We ran LAK on r2SCAN geometries on an O atom (bonded to 1 In and 2 Ga; 2.85 Å from the defect) at interstitial H (charge -1; as a hydroxyl; nearest metals Ga at 2.5 Å, Ga at 2.6 Å, Zn at 2.6 Å, Ga at 2.8 Å and Zn at 2.9 Å) in amorphous InGaZnO4 generated with a cooling rate of 270 K/ps (remark: such values missed their lab check; a learned potential made the glass; it may ionize in a larger cell; metals trap two of the electrons, and in HSE06 such forms are almost never as stable as charge +1) and found that its ¹⁷O quadrupole coupling constant (C_Q) is 4.32 MHz.